With r2SCAN meta-GGA, we obtain for AgCa3Si3 (Imm2) a mass density of 3.15 g/cc, an energy above the lowest-energy combination of other phases of 54 meV atom⁻¹, a cohesive energy of 3.79 eV per atom and a D(EF) of 0.19 per eV per atom.

Calculations on the GaCo3Ta3SiAs (111) surface (P212121) (spin-paired calculation) with r2SCAN meta-GGA yield a surface energy per unit area of 2.53 J m-2.

With GGA-PBEsol, we obtain for ScZr2Cu2 (I4/mmm) a V/N of 17.8 Å3/atom.

With a learned potential, on a structure that the potential relaxed and DFT didn't, we obtain for Na2Si4O9 (C2/m) a MLIP-relaxed volume (no DFT relaxation) of 13.93 Å3/atom, an energy of formation ΔEf from a machine-learned interatomic potential at the geometry optimized with that potential rather than DFT of -2.959 eV per atom and a ML-potential decomposition energy (negative if stable, structure relaxed by the potential and not by DFT) of 36 meV atom⁻¹.

Calculations on the Pb3Pd5 (30-1) surface (C2/c) with r2SCAN meta-GGA yield a WF of 4.40 eV.

With BEEF-vdW, on RPBE's structures, we obtain for the (101) surface of AuAs (P42/mmc) (slab: large) a COOH adsorption energy (BEEF-vdW) of -0.52 eV, a HCOO adsorption energy (BEEF-vdW) of -0.79 eV and a COOH adsorption energy minus HCOO adsorption energy using the BEEF-vdW functional of 0.26 eV.

With r2SCAN meta-GGA, we obtain for the PtBa2H4 (010) surface (Pbcm) a surface energy per unit area of 0.50 J m-2.

With r²SCAN+rVV10, we obtain for OsY2I2 (R-3m) a V/N of 30.9 Å3/atom.

Calculations on Sn3PbO8 (Cmmm) with HSE06 hybrid DFT yield a computed Eg of 1.89 eV.

With HSE06 hybrid DFT, we obtain for PdSrTe (P213) a computed minimum direct energy gap of 1.03 eV.

Calculations on the SnBa3Ge3Se (210) surface (Pnma) with r2SCAN meta-GGA yield a surface energy per unit area of 0.47 J m-2.

With r2SCAN meta-GGA, we obtain for the V3Ca2O8 (31-1) surface (C2/m) a surface energy per unit area of 0.64 J m-2.